crystal & symmetry & system & functional & result \\
\hline
La2Rh4ZnGa3 & P-4m2 & Li substituting for Zn, 1 in 4 & HSE06 hybrid DFT & density of states within about 0.4 eV of the Fermi energy 0.367 states/eV per atom \\
Ta₃PdPt₂ & P4/mmm & - & PET-MAD-S 1.6 (machine-learned potential) & bulk modulus B 226 GPa \\